According to r²SCAN, a Ga atom (bonded to 4 O; 3.38 Å from the defect) at an O vacancy (charge 0; the missing O was bonded to 1 In and 2 Ga; nearest metals Ga at 1.5 Å, In at 1.8 Å, Ga at 2.3 Å, Ga at 3.2 Å and Ga at 3.4 Å) in amorphous InGaO_x (In/Ga = 1/5) (remark: such values missed their lab check; a learned potential made the glass) has a ⁷¹Ga C_Q of 12.1 MHz and a quadrupole asymmetry parameter η of 0.67. According to r²SCAN, a Ga atom (with a share of the trapped electrons; neighbours O at 1.89, 1.92 and 1.95 Å; nearest metal Ga at 2.46 Å; 4.03 Å from the defect) at interstitial H (charge -1; as a hydroxyl; nearest metals In at 2.7 Å, In at 2.9 Å, Ga at 3.1 Å, Ga at 3.2 Å and In at 3.2 Å) in amorphous In-Ga-Zn oxide (In:Ga:Zn = 1:2:1) (remark: such values missed their lab check; a learned potential made the glass; metals trap two of the electrons, and in HSE06 such forms are almost never as stable as charge +1; includes a lasting rearrangement of the glass) has a ⁷¹Ga C_Q of -26.3 MHz and a quadrupole asymmetry parameter η of 0.67. According to HSE06 on r2SCAN geometries, a Ga atom (bonded to 4 O at 1.82 to 1.86 Å) (the 3rd highest in coupling of 3 such) in amorphous In-Ga-Zn oxide (In:Ga:Zn = 1:3:2) (defect-free, quenched sample 8) (remark: such values missed their lab check; a learned potential made the glass) has a ⁷¹Ga C_Q of -9.1 MHz. At the r²SCAN level, a Ga atom (bonded to 4 O; 2.32 Å from the defect) at an O vacancy with two H 2.7 and 4.2 Å away (charge +2; as one H on metal and a hydroxyl; the missing O was bonded to 3 Ga; the metals nearest to the vacant site are Ga at 2.0 Å, Ga at 2.1 Å, Ga at 2.4 Å, Ga at 2.8 Å and Ga at 3.4 Å) in amorphous GaZnO_x (Ga/Zn = 5/1) (remark: such values missed their lab check; a learned potential made the glass) shows a ⁷¹Ga C_Q of -14.7 MHz and a quadrupole asymmetry parameter η of 0.42. According to r²SCAN, a Ga atom (neighbours O at 1.84, 1.86 and 1.93 Å; H at 1.58 Å; nearest metal In at 2.90 Å; 1.58 Å from the defect) at an O vacancy with one H 6.0 Å away (charge -1; as H on metal; the missing O was bonded to 1 In and 2 Ga; the metals nearest to the vacant site are In at 2.0 Å, Zn at 2.3 Å, Ga at 2.5 Å, Ga at 3.0 Å and In at 3.1 Å) in In-Ga-Zn oxide (amorphous, 2:3:1 metal atomic ratio) (remark: such values missed their lab check; a learned potential made the glass; it may ionize in a larger cell; metals trap two of the electrons, and in HSE06 such forms are almost never as stable as charge +1; the sign means little, as η is near 1) has a ⁷¹Ga C_Q of -20.7 MHz and a quadrupole asymmetry parameter η of 0.92. According to HSE06 on r2SCAN geometries, a Ga atom (bonded to 4 O at 1.81 to 1.87 Å) (the 2nd highest in coupling of 3 such) in amorphous GaZnO_x (Ga/Zn = 2/1) (sample 3, generated by quenching, no defect introduced) (remark: such values missed their lab check; a learned potential made the glass) has a ⁷¹Ga C_Q of 14.8 MHz. At the LAK on r2SCAN geometries level, a Ga atom (bonded to 4 O; to 5 O without the defect; 2.18 Å from the defect) at an O vacancy (charge +2; the missing O was bonded to 3 Ga; nearest metals Ga at 2.2 Å, Ga at 2.2 Å, Ga at 2.8 Å, Ga at 2.9 Å and Ga at 3.5 Å) in amorphous InGaO_x (In/Ga = 1/1) (remark: such values missed their lab check; a learned potential made the glass) shows a ⁷¹Ga C_Q of 17.0 MHz. According to HSE06 on r2SCAN geometries, a Ga atom (bonded to 5 O; 2.84 Å from the defect) at an O vacancy holding one H (charge +1; as H on metal; the missing O was bonded to 2 Ga and 1 Zn; nearest metals Ga at 1.8 Å, Zn at 1.9 Å, Ga at 2.8 Å, Ga at 3.2 Å and In at 3.5 Å) in In-Ga-Zn oxide (amorphous, 10:1:1 metal atomic ratio) (remark: such values missed their lab check; a learned potential made the glass) has a ⁷¹Ga C_Q of 24.2 MHz.